Calculated properties

Compound & Space group & Case & Functional & Lowest optical-branch frequency at the BZ center (negative for an imaginary mode) [1/cm] \\
\hline
IrAg$_{7}$ & No. 225 & -1.5% biaxial strain in the (001) plane & CHGNet 0.3.0 (machine-learned potential) & 45.85 \\
Cu2HgBr2I2 & P1 & - & HSE06 & 33.19 \\